DFT results

At the r2SCAN+rVV10 level, TlHoS2 (R-3m) (remark: without LO-TO splitting) shows a top zone-centre optical mode of 281 cm-1.
According to HSE06 + SOC, hole-type charge carriers in Ca<sub>2</sub>ZrSi<sub>4</sub>O<sub>12</sub> (No. 11) has a maximum power factor divided by relaxation time at 300 K of 8.1 ×10¹⁰ W/(m K² s), a maximum power factor divided by relaxation time at 600 K of 11 ×10¹⁰ W/(m K² s) and a maximum power factor divided by relaxation time at 900 K of 12 ×10¹⁰ W/(m K² s).
At the r2SCAN+U level, NaCoZr<sub>2</sub>F<sub>11</sub> (sodium cobalt zirconium fluoride) (No. 12) shows a net magnetization of 0.0 Bohr magnetons per atom.
According to r2SCAN, LaB<sub>2</sub>O<sub>4</sub>Cl (No. 2) (at 600 K) has an a-axis lattice thermal conductivity of a single 100 nm grain of 5.2 W/mK, a single-grain lattice thermal conductivity κ<sub>l</sub> (b axis, 100 nm grain) of 1.6 W/mK and an intragranular κ<sub>lat</sub> along the c axis (grain size 100 nm) of 0.92 W/mK.
At the r2SCAN + SOC level, CB electrons in ordered Ba<sub>0.5</sub>Ca<sub>0.5</sub>Te<sub>2</sub> (No. 125) (remark: The undoped crystal's own electrons and holes change the coefficient by 10 μV/K or more up to 10¹⁹ per cm³ at 600 K and up to 10²⁰ at 900 K, and the second set's often at heavier doping and lower temperature too. Those values hang on the gap, and on giving electrons and holes the same relaxation time. r2SCAN usually makes a gap too narrow. HSE06 gives these bands a gap of 0.80 eV) shows a thermoelectric power at 300 K and a carrier density of 1e+18 cm⁻³ of -614 uV/K, a thermoelectric power at 300 K and a carrier density of 1e+19 cm⁻³ of -417 uV/K, a thermoelectric power at 300 K and a carrier density of 1e+20 cm⁻³ of -230 uV/K and a thermoelectric power at 300 K and a carrier density of 1e+21 cm⁻³ of -96 uV/K.
At the r2SCAN level, spinel Sn<sub>3</sub>N<sub>4</sub> (No. 227) (at 300 K) shows a size of cubic forces relative to harmonic forces in per cent for classical thermal motion of 13, a % of heat-carrying phonon scattering from 4ph processes of 3 and a Wigner coherence term as a percentage of total κ<sub>L</sub> of 2.
At the r2SCAN + SOC level, CB electrons in YSc<sub>3</sub>(BO<sub>3</sub>)<sub>4</sub> (No. 2) shows a maximum power factor divided by relaxation time at 300 K of 11 ×10¹⁰ W/(m K² s), a maximum power factor divided by relaxation time at 600 K of 22 ×10¹⁰ W/(m K² s) and a maximum power factor divided by relaxation time at 900 K of 26 ×10¹⁰ W/(m K² s).
At the r2SCAN + SOC level, CuAuS<sub>4</sub> (copper gold sulfide) (No. 13) (remark: The undoped crystal's own electrons and holes change the coefficient by 10 μV/K or more up to 10¹⁸ per cm³ at 300 K, up to 10¹⁹ at 600 K and up to 10²⁰ at 900 K, and the second set's often at heavier doping and lower temperature too. Those values, of which some even have their sign reversed, hang on the gap, and on giving electrons and holes the same relaxation time. r2SCAN usually makes a gap too narrow. HSE06 gives these bands a gap of 0.71 eV) shows an undoped electrical conductivity over relaxation time along the best-conducting direction at 300 K of 0.063 ×10¹⁸ per Ω m s, an undoped electrical conductivity over relaxation time along the best-conducting direction at 600 K of 1.3 ×10¹⁸ per Ω m s, an undoped electrical conductivity over relaxation time along the best-conducting direction at 900 K of 5.2 ×10¹⁸ per Ω m s, a σ/τ (no doping, second principal direction, T = 300 K) of 0.042 ×10¹⁸ per Ω m s, a σ/τ (no doping, second principal direction, T = 600 K) of 1.0 ×10¹⁸ per Ω m s and a σ/τ (no doping, second principal direction, T = 900 K) of 3.9 ×10¹⁸ per Ω m s.
At the r2SCAN level, SrYCuS3 (Pnma) (at 600 K) shows a 50% thermal conductivity accumulation frequency of 53 cm-1 and a 90% thermal conductivity accumulation frequency of 142 cm-1.
According to r2SCAN, Ga3SiCN3 (Pm) (remark: signs depend on the cell's orientation) has an optical-phonon contribution to the Pockels tensor element r<sub>23</sub> of -0.05 pm/V, an optical-phonon contribution to the Pockels tensor element r<sub>42</sub> of 0.07 pm/V, an optical-phonon contribution to the Pockels tensor element r<sub>62</sub> of -0.28 pm/V, an optical-phonon contribution to the Pockels tensor element r<sub>11</sub> of 0.84 pm/V, an optical-phonon contribution to the Pockels tensor element r<sub>53</sub> of -0.29 pm/V and an optical-phonon contribution to the Pockels tensor element r<sub>21</sub> of -0.44 pm/V.
According to HSE06 + SOC, hole-type charge carriers in B1 RbCl has a maximum power factor divided by relaxation time at 300 K of 23 ×10¹⁰ W/(m K² s), a maximum power factor divided by relaxation time at 600 K of 41 ×10¹⁰ W/(m K² s) and a maximum power factor divided by relaxation time at 900 K of 42 ×10¹⁰ W/(m K² s).
At the r2SCAN + SOC level, CB electrons in Li<sub>7</sub>TaO<sub>6</sub> (lithium tantalum oxide) (No. 146) (remark: The electrons are so heavy that they may hop rather than move in bands, which the calculation assumes) shows a thermoelectric power at 900 K and a carrier density of 1e+18 cm⁻³ of -855 uV/K, a thermoelectric power at 900 K and a carrier density of 1e+19 cm⁻³ of -656 uV/K, a thermoelectric power at 900 K and a carrier density of 1e+20 cm⁻³ of -458 uV/K and a thermoelectric power at 900 K and a carrier density of 1e+21 cm⁻³ of -257 uV/K.